Calculations on Na(H2S)(SeH) (C2/m) with r²SCAN+rVV10, averaged at 300 K yield a ⟨mh*⟩ of 6.45 m₀.
Experiment gives GaSe (P63/mmc) a hole mass of 0.8 m_e (hexagonal, in the basal plane). With r²SCAN, averaged at 300 K, we obtain for 2H β-gallium selenide a ⟨mh*⟩ of 0.34 m₀.